Task: estimate the rev-vdW-DF2 result for the reaction TiCl2* → TiCl* + Cl* on Si/Ti-terminated Ti5Si3(0001).
Answer: Ti-Cl separation at the saddle point for the dissociating bond 2.83 Å, imaginary frequency of the transition state (magnitude, rigid slab) 84 cm^-1, q_ads(TS), net Bader charge -0.24 e and zero-point energy correction to the forward activation energy -0.01 eV